Calculated properties

| Formula | Case | Functional | in-plane strain perpendicular to the loading direction [%] |
|---|---|---|---|
| In3GaTe4 | sheet, +0.75% uniaxial strain along a shortest lattice vector | DFT-r2SCAN | -0.192 |